DFT results

| compound | symmetry | case | functional | remark | result | experiment |
|---|---|---|---|---|---|---|
| NaGeBiTe<sub>3</sub>(11-20) surface | P3m1 | d<sub>slab</sub> = 6.5 Å | MACE-MPA-0 (machine-learned potential) | - | surface formation energy 0.4 J/m2 | - |
| Ca<sub>2</sub>AuGa(110) surface | Fm-3m | d<sub>slab</sub> = 10.2 Å | DFT-PBEsol | - | work function 3.1 eV | - |
| RuH | Fm-3m | (110) surface, 7.0 Å film | DFT-PBEsol | - | electronic DOS in a window of about ±0.2 eV centered on the Fermi energy 0.850 states/eV per atom | - |
| AuSnBi | P3m1 | (11-20) surface, 6.3 Å film | DFT-PBEsol | - | electronic DOS in a window of about ±0.2 eV centered on the Fermi energy 0.527 states/eV per atom | - |
| RhSb<sub>3</sub>S<sub>8</sub> | R-3m | - | rMS-RPBEl | - | calculated energy band gap 0.0 eV | - |
| Sc<sub>2</sub>RuBi | P4/mmm | Sc-site Hf (Hf<sub>Sc</sub>), 1-in-16 replacement | hybrid DFT (HSE06) | doubtful: it includes the strain energy of another functional's geometry | ΔE<sub>sub</sub> 0.5 eV | - |
| N<sub>2</sub>S<sub>3</sub>Cl<sub>2</sub> | - | S-site Br (Br<sub>S</sub>) (site 3 of 3) in a sheet, 1-in-15 replacement | SCAN+rVV10 | doubtful | electron affinity 5.0 eV | - |
| Ti<sub>2</sub>Co<sub>5</sub>Cu | I4/mmm | - | DFT (r2SCAN) | doubtful | magnetic moment per atom 0.5 μB per atom | - |
| KRbSn<sub>2</sub>S<sub>2</sub>O | C2/m | - | hybrid DFT (HSE06) | - | average distance from O to its 2 nearest neighbors 2.009 Å; average distance from S to its 2 nearest neighbors 2.557 Å | - |
| TaMo<sub>7</sub>N<sub>8</sub> | Cm | N-site O (O<sub>N</sub>) (site 5 of 6), 1-in-16 replacement | HSEsol | doubtful: the cell isn't fully relaxed | electronic DOS in a window of about ±0.4 eV centered on the Fermi energy 0.250 states/eV per atom | - |
| Pb<sub>2</sub>TeS | Pmmm | - | DFT (r2SCAN) | - | cell volume per atom 31 Å³ per atom | - |
| CoI2O6 | P21 | - | DFT (r2SCAN) | - | E<sub>f</sub> -0.6 eV/atom | CoI2O6 (phase not stated): formation enthalpy = -520.2 kJ/mol (298.15 K) |
| Zr<sub>3</sub>W<sub>3</sub>Al<sub>2</sub>C<sub>4</sub> | P3m1 | Zr-site Ta (Ta<sub>Zr</sub>) (site 2 of 3), 1-in-12 replacement | HSE03 | - | electronic DOS in a window of about ±0.4 eV centered on the Fermi energy 0.353 states/eV per atom | - |
| Sc<sub>2</sub>TiRu<sub>3</sub>Si<sub>3</sub>(010) surface | Amm2 | d<sub>slab</sub> = 5.8 Å | hybrid DFT (HSE06) | - | electronic DOS in a window of about ±0.2 eV centered on the Fermi energy 0.597 states/eV per atom | - |
| Cd2SiGeO6 | R3 | - | AM05 | - | E<sub>f</sub> -1.8 eV/atom | - |
| Nb<sub>4</sub>V<sub>2</sub>C<sub>3</sub> | - | (10-10) thin film, ~9 Å thick ({11-20} of the parent hexagonal lattice), outermost Nb replaced by Ta | hybrid DFT (HSE06) | - | electronic DOS in a window of about ±0.2 eV centered on the Fermi energy 0.330 states/eV per atom; spin polarization around the Fermi energy -1.58 %; maximum site-projected spin moment 1.204 μ_B | - |